First-principles data

[r2SCAN-L] Mg7Ga (Fm-3m): atomic volume = 20.9 Å³ per atom